DFT results

formula	space group	case	functional	remark	result	experimental value
ZrHfSrBaO₆	Pmmm, No. 47	under +2.25% shear between [001] and [010]	PBE0@PBE	doubtful: the cells may differ in a second way, such as a distortion that only some of them made, so their differences needn't come from the stated change	theoretical band-gap energy 5.95 eV	-
MoHfN₂	P6̄m2, No. 187	under +3% shear between [112̄0] and [11̄00]	GGA-PBEsol	-	DOS within ~0.2 eV of EF 0.430 states/eV per atom; average band velocity magnitude at EF 4.862 10⁵ m/s; shear stress 1.137 GPa	-
AgRbO	I4/mmm, No. 139	(100) biaxial strain, ε = -1.5%	r²SCAN	doubtful	direction-averaged hole mass mh (harmonic mean) 4.152 mₑ	-
Mn₂PBr	P3m1, No. 156	-	GGA-PBEsol	not the ground state	atomic volume 19.1 Å3/atom	-
TaNbO5	Pmn21	+3% biaxial strain in the (001) plane, other dimensions held	r²SCAN	-	theoretical band-gap energy 2.60 eV	-
paraelectric lithium tantalate	-	-	SevenNet-l3i5 (machine-learned potential)	-	elastic tensor component C44 98.18 GPa	-
titanium dioxide (TiO₂)	P6₂22, No. 180	-	r²SCAN	-	lowest zone-center optical phonon frequency (negative if imaginary) -34.56 cm-1; average high-frequency dielectric constant 3.391	TiO2 (rutile, P42/mnm): electronic permittivity = 7.37 (weighted mean over directions)
NiPtAgAl	F-43m	-	PET-OMat-S (machine-learned potential)	-	lowest zone-center optical phonon frequency (negative if imaginary) 120.9 cm-1	-